Computed values

- Mg3S2Se in Cc, neutral Se-on-Mg antisite (site 1 of 3), 48-atom cell, from the pure elements: GGA-PBEsol formation enthalpy 4.33 eV
- PdSi7O16 in P1, middle pair: DFT-LDA calculated max. energy gap near EF 2.158 eV, calculated occupied-unoccupied gap 0.114 eV
- ZrFeNiSi2 in I-4m2, (100) surface, 7.4 Å film: GGA-PBEsol surface energy σ 2.73 J/m^2
- ordered Cd0.5Zn0.5O in #3: GGA-PBEsol calculated occupied-unoccupied gap 0.000 eV
- ordered GaP0.6Sb0.4 in #44: GGA-PBEsol transverse wave speed cT in a polycrystalline solid 2.930 km s⁻¹, θD from the mean sound velocity 339.6 K
- ordered MoAs0.5P0.5 in #187, point defect Mn(Mo), 1 in every 18 substituted: r²SCAN+rVV10 DOS within ~0.4 eV of EF 0.426 states/eV per atom, spin polarisation in the vicinity of the Fermi level -6.51 %, total spin moment per cell 2.839 μB, highest spin magnetic moment among all atomic sites 3.221 μB
- Nb7Mo in I4/mmm, (100) surface, 9.2 Å film: HSE calculated band gap 0.00 eV
- Ge3Pd2Sc2 in #11, point defect H(i)^{×}, 28-atom supercell, elemental reference states: GGA-PBEsol formation enthalpy 0.23 eV
- AlNiTi2 in #139, (100) facet, 8.2 Å thick film: r²SCAN surface energy σ 1.91 J/m^2
- VMo2NbS8 in Cm, neutral S-on-Mo antisite (site 1 of 2), 24-atom cell, from the pure elements: rVV10 formation enthalpy 4.33 eV
- ordered TiTa0.5Nb0.5C2 in #99: GAM DOS within ~0.2 eV of EF 0.268 states/eV per atom
- ordered Zr0.75Ti0.25Se2 in #164: OFR2 (remark: doubtful: it includes the strain energy of another functional's geometry) formation energy per atom -1.39 eV per atom
- ZrTaSe2Te2 in P-3m1, neutral Ta-on-Te antisite, 24-atom cell: rev-vdW-DF2 DOS within ~0.4 eV of EF 0.475 states/eV per atom
- HfInZr6 in #123, point defect Va(In)^{×}, simulation box of 32 atoms: HSE12 DOS within ~0.4 eV of EF 0.842 states/eV per atom
- Ge3Nb3Ta2Ti in #146: HSE (remark: doubtful: the cell and its end members may not have kept one structure) alloy formation enthalpy from the R3 parent compounds TiNb5Ge3 and TiTa5Ge3 -2.055 meV atom⁻¹
- NbIr in Pmma, Ta substituting for Nb (site 1 of 2), 1 in 12: r²SCAN+SOC DOS within ~0.4 eV of EF 0.844 states/eV per atom